Simulation summary

Within r²SCAN, P_O (site 1 of 4) in ordered LaTa0.5Nb0.5O4 (space group P2, no. 3) (12.5% P substitution) is found to have a net μ_spin per cell of 1 Bohr magnetons and a maximum local spin moment of 0.302 Bohr magnetons.

Within PBEsol, a neutral Se-on-Cr antisite in CrSbSe (space group P213) (24-atom cell) is found to have a net μ_spin per cell of 20 Bohr magnetons and a maximum local spin moment of 2.945 Bohr magnetons.

Li_i⁰ in lutetium fluoride LuF3 (space group Pm-3m, no. 221) (32 atoms/cell) was studied in vdW-DF-C09, where its net μ_spin per cell equals 1 Bohr magnetons and its maximum local spin moment equals 0.122 Bohr magnetons.

Within N12, Pb substituting for Fe in FeVO4 (space group Pnc2) (1 in 4) (remark: not the ground state) is found to have a net μ_spin per cell of 14 Bohr magnetons and a maximum local spin moment of 3.701 Bohr magnetons.

Na_Ge in GeS2 (space group I-42d, no. 122) (1/10 substitution) was studied in r²SCAN, where its net μ_spin per cell equals 0.999 Bohr magnetons and its maximum local spin moment equals 0.331 Bohr magnetons.

V_Y⁰ (site 2 of 3) in yttrium scandium aluminum nitride Y3Sc4AlN8 (space group P2, no. 3) (32 atoms/cell) was studied in r²SCAN (remark: doubtful: the moment doesn't fit the electron count, so bands are partly filled on this k-mesh), where its net μ_spin per cell equals 2.097 Bohr magnetons and its maximum local spin moment equals 0.245 Bohr magnetons.

Pb_S⁰ (site 1 of 5) in ordered PbS0.625Se0.375 (space group Pm, no. 6) (32 atoms/cell) was studied in r²SCAN, where its net μ_spin per cell equals 1.905 Bohr magnetons and its maximum local spin moment equals 0.473 Bohr magnetons.

Within LDA, V_As⁰ (next to 4 Al) in ordered In0.25Al0.75P0.5As0.5 (space group Amm2, no. 38) (32 atoms/cell) (remark: doubtful: the moment doesn't fit the electron count, so bands are partly filled on this k-mesh) is found to have a net μ_spin per cell of 0.555 Bohr magnetons and a maximum local spin moment of 0.136 Bohr magnetons.

Within PBEsol, La_Ta in fergusonite GdTaO4 (space group C2/c, no. 15) (1/4 substitution) is found to have a net μ_spin per cell of 26 Bohr magnetons and a maximum local spin moment of 6.851 Bohr magnetons.

Within rVV10, B_Se in beta-InSe (1/16 substitution) is found to have a net μ_spin per cell of 1 Bohr magnetons and a maximum local spin moment of 0.197 Bohr magnetons.

Within r²SCAN, Ag_Hg (next to 1 Se and 3 Te) in Cd4Hg2Se3Te3 (space group P3m1, no. 156) (1/6 substitution) (remark: doubtful: the moment doesn't fit the electron count, so bands are partly filled on this k-mesh) is found to have a net μ_spin per cell of 0.556 Bohr magnetons and a maximum local spin moment of 0.074 Bohr magnetons.

Within TM, Ba_Rb (10-fold site) in Rb5CoTeO2 (space group P4/mmm, no. 123) (1/20 substitution) (remark: doubtful) is found to have a net μ_spin per cell of 0.249 Bohr magnetons and a maximum local spin moment of 1.775 Bohr magnetons.

Sn_Bi in sodium bismuth titanium oxide NaBiTi2O6 (space group P4mm, no. 99) (1/4 substitution) was studied in HLE17, where its net μ_spin per cell equals 1 Bohr magnetons and its maximum local spin moment equals 0.383 Bohr magnetons.

Mn substituting for Co in Ir7Co (space group Fm-3m) (1 in 4) was studied in mTASK (remark: doubtful), where its net μ_spin per cell equals 15.32 Bohr magnetons.

Te substituting for Nb in ferroelectric LiNbO3 (space group R3c) (25% Te) was studied in WC (remark: doubtful), where its net μ_spin per cell equals 0.104 Bohr magnetons and its maximum local spin moment equals 0.017 Bohr magnetons.

Within HSE06, Pb_Tl in potassium thallium telluride KTlTe2 (space group I4/mcm, no. 140) (1/8 substitution) (remark: doubtful) is found to have a net μ_spin per cell of 1 Bohr magnetons.